First-principles data

compound & symmetry & system & functional & electronic density of states near the Fermi level (within about 0.4 eV) [states/eV per atom] \\
\hline
ordered Ba₀.₇₅Sr₀.₂₅MgAg & Amm2, No. 38 & - & DFT (LDA) & 0.677 \\
AlIr₂HfSr & I4̄m2, No. 119 & neutral v_Ir, 25-atom supercell & HISS & 0.417 \\
IrWHf₂O₈ & Cmm2, No. 35 & neutral W_Hf (site 1 of 2), 24-atom supercell & DFT (PBEsol) & 0.343 \\
Ir2Al8Ge & C2/m & Sn substituting for Al (15-fold site), 12.5% Sn & HSE03 & 0.171 \\
AlPd₂Pt & I4/mcm, No. 140 & Ga_Pt, substituted fraction x = 1/8 & DFT (PBEsol) & 0.482 \\
Ca2PtZn3Ga4 & P-4m2 & neutral Pt-on-Ga antisite (site 2 of 3), 30-atom cell & DFT (PBEsol) & 0.440 \\
Sn₃Y₅ & P6₃/mcm, No. 193 & Sb_Sn, substituted fraction x = 1/12 & HSE12s & 0.519 \\
Zn₃Co₂Hf₃ & P31m, No. 157 & Ni_Co, substituted fraction x = 1/6 & optB88-vdW & 0.672 \\